Computed values

Crystal  Space group  System  Theory  Remark  Result
YLiS2  #166  neutral V_Li, 28-atom supercell, referenced to the pure elements  DFT-r2SCAN  doubtful: it includes the strain energy of another functional's geometry  energy of formation 3.9 eV
ordered Hf0.5Zr0.5O2  #4  (100) surface plane, 15.1 Å slab  DFT-PBE  -  electron affinity 3.7 eV
InBNSb  #160  C_N, 1 out of 7  DFT-PBEsol  -  lattice constant a 3.608 Å; cell parameter along the c axis 18.19 Å; mean separation between the doped site and its nearest neighbour (NN) 1.564 Å; relative variation of the volume per atom 0.068 %
Al2CTe  #160  -  DFT-PBEsol  -  second-order elastic constant C44 19.30 GPa